Calculated properties

crystal & space group & system & functional & remark & result \\
\hline
a Si dangling bond (backed by two Si and one O) with added H near the interface of Al2O3 on Si(001) & - & 0.6 Å into the Si from interface 2, the lower (001) face of Si against Al2O3 & HISS & one site in one model; shallow levels aren't counted; a lower structure may be missing & defect charge stable across the Si bandgap 0.00 e \\
NO adsorbed on θ-CuAl$_2$(001) with Al termination & - & - & RPBE//rev-vdW-DF2 & the same calculation in rev-vdW-DF2 missed its lab check; some starts fell apart, so it may be short-lived & adsorption energy E$_{ads}$ (negative = bound) -2.67 eV; formation energy (gas-phase references: NH$_3$, H$_2$O, H$_2$) 1.43 eV \\
the gas-phase reaction Zn(acac)2(NMe3) → Zn(acac)2 + NMe3 & - & acac: acetylacetonato & a collision-limit estimate on PBE0-D3(BJ) & not checked against measurements & log10(k∞,max/s⁻¹) at 200 °C 12.8 \\
carbon & Fd$\bar{3}$m & tensile axis ∥ [210], all other σ$_{ij}$ = 0 & r2SCAN meta-GGA & past the first instability in r2SCAN & lowest vibrational frequency of a small supercell strained 20% in tension (rigid translations removed, imaginary shown as negative) 11.71 THz \\
gas-phase reaction Ag(OH) → Ag + OH & - & - & a collision-limit estimate on CCSD(T)//PBE0-D3(BJ) & not checked against measurements & log10(k∞,max/s⁻¹) at 200 °C -10.5; log10(k∞,max/s⁻¹) at 300 °C -6.0; log10(k∞,max/s⁻¹) at 400 °C -2.8 \\
gaseous V(O)H3 & - & name: trihydridooxovanadium & B2GP-PLYP-D3(BJ)//ωB97X-D3(BJ) & not checked against measurements & vertical electron affinity (VEA) 1.36 eV; electron affinity E(optimized neutral) − E(optimized anion) 1.95 eV; vertical detachment energy (VDE) of the anion 2.20 eV \\
LaCp3 adsorbed on bare Cu(111) & - & coverage 1.14 per nm², intact & r²SCAN+rVV10 & at best metastable, as a reacted form is lower in r2SCAN+rVV10 & shortest adsorbate–surface La–Cu distance 3.24 Å; largest La-C bond length change, adsorbed minus free molecule 0.124 Å; largest C-H bond length change, adsorbed minus free molecule 0.010 Å \\
ZrO$_2$ (Pca2₁) doped with Ge at 6.25% of the cation sublattice & - & +3% biaxial strain relative to the polar phase's (001) plane, lowest-energy orientation for this phase, one Zr$_{30}$Ge$_2$O$_{64}$ SQS cell & r²SCAN+rVV10 & - & average Bader charge per Ge atom 2.52 e; average Bader charge per Zr atom 2.69 e; average Bader charge per O atom -1.34 e \\
CsCl-type RuSi(110) carrying a lone H adsorbate in every surface cell & - & A = 96 Å² per surface cell & PBEsol + Boltzmann transport & the same calculation in r2SCAN missed its lab check on pure metals; a wider cell would probably scatter more & surface diffuseness 1 − p (0 = fully specular) 0.284; excess resistivity × film thickness per surface, thick-film limit, mean over current directions 8.80 μΩ cm nm; (ρ − ρ$_{bulk}$)·d per surface of a thick film, current parallel to [001] 4.81 μΩ cm nm; (ρ − ρ$_{bulk}$)·d per surface of a thick film, current parallel to [1$\bar{1}$0] 12.79 μΩ cm nm; diffuse surface scattering cross section per defect 2.6 Å²; increase in ρt over the clean surface, normalized to 1 defect per nm² 0.81 μΩ cm nm \\
a-SiO$_2$ with an OH site density of 4.1 sites/nm² & - & (cyclopentadienyl)tris(dimethylamido)hafnium adsorbed on a full inhibitor layer of butyl(dimethylamino)dimethylsilane (bound by SiMe2(nBu)(NMe2) + H* → SiC6H15* + C2H7N; 2.1 per nm²), less one molecule per cell,, at a gas pressure of 10 Pa, in a 1.45 nm² simulation cell & transition-state theory on optB88-vdW//r²SCAN+rVV10 & not checked against measurements; one patch of a glass that a learned potential made; the slab has a lower form; with estimated vibrations & lg θ$_{eq}$ for molecular adsorption at 250 °C, with no reactions considered -3.2 \\
CHCCHCCCH adsorbed on the Ru (10$\bar{1}$1) facet & - & - & optB88-vdW//rev-vdW-DF2 & the same calculation in rev-vdW-DF2 missed its lab check & formation energy referenced to gas-phase CH$_4$ and H$_2$ 5.45 eV \\
amorphous HfO2 with 6.7 F per nm² & - & reaction SiMe3(NMe2) → SiMe3* + NMe2* (SiMe3(NMe2) = (dimethylamino)trimethylsilane), 1.19 nm² cell, gas at 10 Pa & transition-state theory on optB88-vdW//r²SCAN+rVV10 & r2SCAN+rVV10 missed its lab check on sticking probabilities; a lower path may exist; one patch of a glass that a learned potential made; the slab has a lower form; with estimated vibrations & activation energy of the reaction from the adsorbed state, from the local Arrhenius slope at 250 °C 1.50 eV; common logarithm of the forward reaction rate coefficient (per second, from the adsorbed state) at 250 °C -2.0; common logarithm of the rate coefficient for the reverse process (per second) at 250 °C 1.4; base-10 logarithm of the per-site forward rate in s⁻¹ at 250 °C, assuming no reverse reaction -3.3 \\
AlCl3 on the Ge(100)-(2×1):Cl surface, one Cl on every dimer atom & - & coverage 0.78 × 10¹⁴ cm⁻², molecular state & r²SCAN+rVV10 & not checked against measurements; counts from the monomer, though the vapour can be largely dimers & adsorption energy (negative if bound) -0.83 eV \\
the reaction SiBr2Cl* → SiBrCl* + Br* on Si-terminated hexagonal MoSi2(10-11) & - & - & rev-vdW-DF2 & this method missed its lab check; the surface itself rearranges & transition-state energy relative to the adsorbed reactant 0.13 eV \\
*CHNH$_2$ → *CNH$_2$ + *H over Mo(321) & - & - & harmonic transition-state theory on RPBE//rev-vdW-DF2 & - & log10 of the forward rate constant in s⁻¹ at 200 °C 7.7; log10 of the forward rate constant in s⁻¹ at 300 °C 8.6; log10 of the forward rate constant in s⁻¹ at 400 °C 9.3; common logarithm of the rate constant of the back reaction in s⁻¹ per site, at 300 °C and unit coverages 2.8 \\
dissociative (e,2e) ionization of gas-phase PH(CF$_3$) to CF$_3$⁺ and neutral PH & - & - & r²SCAN-D4//ωB97X-D3(BJ) & not checked against measurements & thermochemical onset at 0 K 11.82 eV \\
the reaction CH3O* → HCHO* + H* on N/Ti-terminated TiN(100) & - & - & harmonic transition-state theory on optB88-vdW//rev-vdW-DF2 & the same calculation in rev-vdW-DF2 missed its lab check on barriers & log10 of the forward rate constant in s⁻¹ at 200 °C -6.2; log10 of the forward rate constant in s⁻¹ at 300 °C -3.2; log10 of the forward rate constant in s⁻¹ at 400 °C -1.0; common logarithm of the rate constant of the back reaction in s⁻¹ per site, at 300 °C and unit coverages 7.4 \\
reaction 3 Ir(CH2CHCH2)(CO)3(g) + 15 SiH2I2(g) → Ir3Si5(s) + 10 SiHI3(g) + 3 CH3CHCH2(g) + 9 CO(g) + 17/2 H2(g) & - & - & rev-vdW-DF2 & this method missed its lab check, putting depositions too far uphill & reaction energy without zero-point or thermal corrections -1.79 eV; Δ$_r$G at 200 °C, p$_i$ = 1 bar for every gas -9.26 eV; Δ$_r$G at 300 °C, p$_i$ = 1 bar for every gas -10.70 eV; Δ$_r$G at 400 °C, p$_i$ = 1 bar for every gas -12.15 eV \\
HfF4(100) & - & reaction Hf* + F* + H(Me2amd)(g) → Hf(Me2amd)* + HF(g) (Me2amd = N,N'-dimethylacetamidinate) at a top Hf atom (originally bonded to 6 F), 1.52 nm² cell & RPBE//r²SCAN+rVV10 & not checked against measurements & reaction energy of the ligand's uptake 0.61 eV \\
amorphous Si3N4 with 4.3 NH2 and 4.3 NH per nm² & - & reaction N-H* + Mo(PhEt)2 → N-Mo(PhEt)(PhEt·H)* (Mo(PhEt)2 = bis(ethylbenzene)molybdenum), 1.16 nm² cell & optB88-vdW//r²SCAN+rVV10 & r2SCAN+rVV10 missed its lab check on barriers; a lower path may exist; crowded by its periodic images; its edge-sharing tetrahedra may be unusually reactive; one patch of a glass that a learned potential made; the slab has a lower form & transition-state energy relative to the adsorbed state 1.85 eV \\
indium gallium zinc oxide & P2/m & vacancy on the Ga sublattice (V$_\text{Ga}$), Ga and Zn ordered in rows, charge -2, spin 1/2, about Cs symmetry, nucleus: O with 2 Zn at 1.97 Å and 1 Ga at 2.15 Å, with the most spin & HSE06 hybrid DFT & this charge is never the stable one; a lower, rearranged state exists; the state is in doubt & p-orbital spin population in the atom's PAW sphere 0.694 electrons \\
wurtzite GaN with Mg on 16.7% of the cation sites and Ti on 16.7% of the cation sites & - & (0001) film at 0% biaxial strain, one quasi-random Ga32Mg8Ti8N48 cell & HSE06 on r²SCAN+rVV10 geometries & this method missed its lab check & computed VBM–CBM gap (counting any defect levels) 2.75 eV \\
gaseous Ir(CO)(NO) & - & name: carbonyl(nitrosyl)iridium & ωB97M-V//ωB97X-D3(BJ) & not checked against measurements; the double hybrid and the other functionals disagree; spin-contaminated & electron affinity E(optimized neutral) − E(optimized anion) 1.53 eV \\
two-atom system of uncharged Mo and Bi in free space & - & lowest state found, referenced to the free atoms & scalar-relativistic PBE0 & not checked against measurements; lacks spin-orbit coupling, which matters here & E$_{int}$ at R = 1.2 Å 133.5 eV; E$_{int}$ at R = 1.3 Å 90.28 eV; E$_{int}$ at R = 1.4 Å 61.50 eV; E$_{int}$ at R = 1.5 Å 41.74 eV; E$_{int}$ at R = 1.6 Å 27.84 eV; E$_{int}$ at R = 1.8 Å 11.10 eV \\